Simulation summary

* 4H-SiC (No. 186), point defect Be$_{Si}$, 4H polytype, charge 0, spin 1, on the hexagonal site of Si, about Cs symmetry, nucleus: C with 3 Si at 1.87 Å and 1 Be at 2.07 Å, with the most spin, mean of 2 alike: r²SCAN on HSE06 geometries net spin on the atom (in its Voronoi cell) 0.379 electrons
* cubic Y$_{2}$O$_{3}$ (No. 206), V$_{O}$–V$_{Y}$ pair, charge -2, spin 1/2, on the Y site with 6 O at a mean 2.28 Å, about C1 symmetry, nucleus: Y with 5 O at 2.11 to 2.34 Å, 3.7 Å from the atom with the most spin: r²SCAN on HSE06 geometries (remark: hardly checked against measurements for such a metal; the orbital term is left out, and may be large; the isotropic part lacks core polarization) isotropic ⁸⁹Y hyperfine coupling a -32.4 MHz, axial ⁸⁹Y hyperfine coupling b (A∥ = a + 2b) -4.27 MHz
* O vacancy decorated with 2 H atoms near the amorphous HfO$_{2}$/amorphous SiO$_{2}$ interface, 0.8 Å from interface 1 on the amorphous SiO$_{2}$ side: HISS (remark: one site in one model; a metastable level in HSE06; the same calculation in HSE06 missed its lab check) transition level above valence band of amorphous HfO2 (+2/+1) 5.32 eV, transition level above valence band of amorphous HfO2 (+1/0) 1.82 eV
* hexagonal La$_{2}$O$_{3}$ (No. 164), point defect C$_{O}$, net magnetization 0 μB (q = +4), 1 μB (q = +3), metastable geometry for q = +4: DD-r²SCAN (remark: one charge is never the lowest (negative U); such values missed their lab check) vertical emission energy if radiative (electron capture at charge +4) 1.63 eV, vertical photoionization energy (electron release from charge +3) 4.34 eV
* hydrogenated amorphous carbon (a-C:H) with 36% H (modelled as C96H54), reaction C=C + HCl → C(Cl)-CH of one molecule with one C=C bond, at one 1.32 Å bond picked as typical, with the attacked C bonded to 3 C, and the double bond's other C to 3 C at angles of 116° and 126° to the bond, with the molecule beside it, before it reacts: r²SCAN+rVV10 (remark: the glass is a bond-switching model) Bader charge of the attacked C 0.02 e, Bader charge of the double bond's other C -0.13 e, Bader charge of the molecule's Cl -0.40 e, Bader charge of the transferred H 0.34 e
* 4-atom Pt cluster on hydroxylated monoclinic HfO$_{2}$($\bar{1}$11), with 2.3 terminal OH and 2.3 bridging OH per nm², unreacted adsorbed state: rev-vdW-DF2 (remark: the same calculation in r2SCAN+rVV10 missed its lab check) energy of the heaped or upright form less the flat-lying form -0.64 eV
* amorphous-phase In$_{2}$O$_{3}$, In atom (bonded to 6 O; 2.89 Å from the defect) at interstitial H (charge -1; as a hydroxyl; nearest metals In at 2.5 Å, In at 2.6 Å, In at 2.8 Å, In at 2.9 Å and In at 3.0 Å): r²SCAN (remark: such values missed their lab check, which had only other elements; a learned potential made the glass; it may ionize in a larger cell; metals trap two of the electrons, and in HSE06 such forms are almost never as stable as charge +1; includes a lasting rearrangement of the glass) quadrupole coupling C_Q of ¹¹⁵In -109 MHz, field-gradient asymmetry η 0.54
* W_5 cluster on α-cristobalite SiO$_{2}$(101) (4.9 Si-H/nm²), lowest-lying isomer found, unreacted with the support: rev-vdW-DF2 (remark: the same calculation in r2SCAN+rVV10 missed its lab check; rests on an intact structure that is metastable against reacting with the surface) binding energy per atom against isolated adatoms (positive if bound) 4.47 eV, energy to detach one atom as an isolated adatom 6.47 eV, energy per atom relative to the bulk metal 3.86 eV, binding energy per atom against free atoms (positive if bound) 4.87 eV
* amorphous Ga-Zn oxide (Ga:Zn = 2:1), Zn atom (bonded to 4 O; 2.72 Å from the defect) at interstitial H (charge +1; as a hydroxyl; nearest metals Zn at 2.4 Å, Zn at 2.5 Å, Ga at 2.6 Å, Zn at 2.7 Å and Ga at 3.0 Å): LAK on r²SCAN geometries (remark: such values missed their lab check; a learned potential made the glass; includes a lasting rearrangement of the glass) quadrupole coupling C_Q of ⁶⁷Zn -26.2 MHz
* cubic Si (No. 227), substitutional Bi on the Si site at a perfect screw dislocation, Burgers vector 1/2⟨110⟩, line along ⟨110⟩, core structure: glide set, reconstructed with a double period, one defect per 15.4 Å of line: r²SCAN distance from Bi to its nearest atom (at the core, charge +1) 2.63 Å, Löwdin charge of Bi (at the core, charge +1) 0.27 e, distance of its best site from the core's centre (charge +1) 2.8 Å, excess Voronoi volume of its best site in the clean core (charge +1) 4.8 %
* amorphous In-Zn-O with In:Zn = 5:1, O atom (bonded to 4 In at 2.06 to 2.42 Å), pristine, quenched model 6: HSE06 on r²SCAN geometries (remark: such values missed their lab check; a learned potential made the glass) quadrupole coupling C_Q of ¹⁷O 3.58 MHz
* clean β-Ga$_{2}$O$_{3}$(010) slab, C atom (bonded to 3 H and Si; C-Si 1.85 Å) of intact adsorbed SiMe2(NMe2)2, θ = 0.73 nm⁻²: r²SCAN+rVV10 (remark: the surface is metastable, as it has a lower form; at best metastable, as a reacted form is lower) bond length C-H 1.09 Å, height above the adsorbate-free surface's top heavy atom 2.8 Å
* cubic tantalum carbide TaC (No. 225), freestanding 0.89 nm thick membrane with (100) surface orientation, made, 4-monolayer film, J ∥ [011], 300 K: PBEsol on rescaled r²SCAN geometries (remark: not checked against measurements) ballistic conductance per width 11.7 G₀/nm, ballistic conductance per cross-sectional area 1.02 ×10¹⁵ S/m², ratio to the bulk's ballistic conductance per area 0.942, ratio to the bulk's conductivity (at the same constant relaxation time) 0.817
* gas-phase ligand exchange between Hf(CH$_{3}$)$_{3}$I and Al(CH$_{3}$)$_{3}$ to form Hf(CH$_{3}$)$_{4}$ and Al(CH$_{3}$)$_{2}$I: PW6B95-D3(BJ)//ωB97X-D3(BJ) (remark: not checked against measurements) reaction enthalpy at 298 K 39.1 kJ/mol
* a 5-layer stack of H-MoTe2 in AbA CaC BcB CaC AbA stacking, sites lettered from the bottom, anions in capitals: rev-vdW-DF2 with spin-orbit coupling (remark: not checked against measurements) calculated band gap 0.73 eV
* amorphous Ga-Zn oxide (Ga:Zn = 5:1), Ga atom (neighbours O at 1.87, 1.87 and 1.95 Å; H at 1.57 Å; nearest metal Ga at 3.01 Å; 1.57 Å from the defect) at an O vacancy holding two H (charge +2; as one H on metal and a hydroxyl; the missing O was bonded to 2 Ga and 1 Zn; nearest metals Ga at 1.8 Å, Ga at 2.1 Å, Zn at 2.5 Å, Ga at 2.9 Å and Ga at 3.1 Å): r²SCAN (remark: such values missed their lab check; a learned potential made the glass) quadrupole coupling C_Q of ⁷¹Ga -21.3 MHz, field-gradient asymmetry η 0.70
* clean, distorted cubic TaN(100) surface, surface Ta atom (bonded to 5 N, and to N of the adsorbate; level with the adsorbate-free surface's top heavy atom) beside adsorbed atomic N, θ = 0.65 nm⁻²: PBEsol ΔSCF on r²SCAN+rVV10 geometries (remark: its lab check passed, but had no case like this; the thin slab distorts; the surface is metastable, as it has a lower form; the slab is probably too thin, so it may be 0.4 eV off; a bond of the surface opens) core-level Ta 4f7/2 binding-energy shift (relative to the substrate's own line) -1.07 eV
* gaseous TaCl4(OCH2CF3), name: tetrachloro(2,2,2-trifluoroethoxo)tantalum: binary-encounter-Bethe (BEB) theory on G0W0 levels//ωB97X-D3(BJ) (remark: not checked against measurements) electron-impact ionization rate coefficient (Maxwellian electrons, kT = 2 eV) 3.3e-16 m³/s, electron-impact ionization rate coefficient (Maxwellian electrons, kT = 3 eV) 3.5e-15 m³/s, electron-impact ionization rate coefficient (Maxwellian electrons, kT = 5 eV) 2.7e-14 m³/s, electron-impact ionization rate coefficient (Maxwellian electrons, kT = 10 eV) 1.6e-13 m³/s
* HfZrO4 (Pc), Zn on Hf's site, net spin 1 μB at charge -1 and 0 μB at charge -2: HSE06 (remark: one charge is never the lowest (negative U); the carrier changes its orbital on the way; the host also self-traps holes; from an extrapolated curve; such barriers missed their lab check, and real ones can be far lower) classical capture barrier from the configuration-coordinate curves (hole capture at charge -2) 0.00 eV
* Sb2 Te3, Sb PKA, tetradymite structure, PKA bonded to 6 Te, 140-atom supercell at 0 K, r2SCAN+rVV10 lattice, recoil along [-0.84 1 -0.16 -0.28], 14° from the nearest bond direction, impact parameter 0.8 Å with the Te atom 3.1 Å ahead, single trajectory at 10.9 eV recoil energy: r²SCAN molecular dynamics potential energy over the perfect crystal's (at 80.01 fs) 6.13 eV, potential energy over the perfect crystal's (at 119.51 fs) 5.60 eV, potential energy over the perfect crystal's (at 174.31 fs) 6.38 eV, potential energy over the perfect crystal's (at 255.75 fs) 6.13 eV, potential energy over the perfect crystal's (at 383.25 fs) 5.13 eV, potential energy over the perfect crystal's (at 578.25 fs) 4.89 eV
* bare tetragonal SrTiO3(001), TiO2-ended, ordered monolayer of the carboxylic acid C13H26O2 (R-COOH → RCOO* + H*, R = dodecyl, H* on a surface anion), coverage 4.95 molecules nm⁻², 3 per surface cell: rev-vdW-DF2 number of gauche bonds in the tails 0 per cell, mean number of bonds to the surface 1.33 per molecule, mean bond length from the molecule's O to the surface's Ti 2.01 Å
* solid Pt(C8H8F6NO2)2 (C8H8F6NO2 has SMILES COCCN=C(C=C([O-])C(F)(F)F)C(F)(F)F), disordered molecular solid treated as ordered, P$\bar{1}$ symmetry, primitive cell of 2 formula units, packing assumed from the corresponding palladium compound: PBE0-D4//rev-vdW-DF2 (remark: the same calculation in rev-vdW-DF2 missed its lab check on differences between like compounds) sublimation enthalpy at 298 K 113.6 kJ/mol
* amorphous InGaZnO4, reaction Ga-O + NH3 → Ga-NH2 + H-O of one molecule with one Ga-O bond, at one 1.84 Å bond picked as typical, with the attacked Ga bonded to 4 O, and the leaving O to 2 Ga and 1 Zn at angles of 118° and 122° to the bond: PBE0-D3(BJ) on r²SCAN+rVV10 geometries (remark: the same calculation in r2SCAN+rVV10 missed its lab check on reaction energies; a learned potential made the glass; other bonds change too; the search is unsure in glasses with a metal; the attacked bond doesn't fully break) reaction energy (from the free gas and the empty glass, negative if favourable) 2.19 eV
* vitreous Si$_{4}$O$_{5}$N$_{2}$, reaction Si-N + HBr → Si-Br + H-N of one molecule with one Si-N bond, one representative bond, length 1.73 Å, reacting Si center with 2 O and 2 N neighbors, departing N with 3 Si at 107° and 129° relative to the bond: r²SCAN on r²SCAN+rVV10 geometries (remark: not checked against measurements; a learned potential made the glass) energy of the molecule beside the bond before it reacts (relative to the free gas and the empty glass) -0.10 eV